formula; case; theory; remark; result
Ru(0001), with a quarter layer of O in hcp hollows (2×2); "C atom (bonded to O and Cr, and to 3 Ru of the surface; one of 3 alike) of intact adsorbed Cr(CO)6, coverage 0.99 per nm²"; RPBE ΔSCF on r2SCAN+rVV10 geometries; "its lab check passed, but had no case like this; at best metastable, as a reacted form is lower"; C 1s binding energy (referenced to the Fermi level, calibrated to one measured line) 285.37 eV
hydroxylated α-Al2O3(0001), with 5.1 terminal OH and 5.1 bridging OH per nm²; "C atom (bonded to O and 2 C; one of 2 alike) of intact adsorbed acetylacetone (enol), coverage 0.73 per nm²"; r2SCAN ΔSCF on r2SCAN+rVV10 geometries; "a bond of the surface opens; less sure, as electrons probably drifted into a level that the hole pulls down"; C 1s core-level binding energy (CLBE, from the surface's pre-adsorption vacuum level, aligned to one measured peak) 293.72 eV
dried amorphous SiO2, with strained, exposed Si and 1.4 free OH per nm²; "C atom (bonded to 3 H and C; 3.8 Å above the adsorbate-free surface's top heavy atom; one of 2 alike) of intact adsorbed SiH2(NEt2)2, coverage 0.69 per nm²"; PBEsol ΔSCF on r2SCAN+rVV10 geometries; "its lab check passed, but had no case like this; one small patch, and a learned potential made the glass; the surface is metastable, as it has a lower form; at best metastable, as a reacted form is lower"; C 1s core-level binding energy (CLBE, from the surface's pre-adsorption vacuum level, aligned to one measured peak) 291.24 eV